Simulation summary

PBEsol gives CNbSiZr (R3m, rhombohedral) a volume of 14.7 Å³ per atom.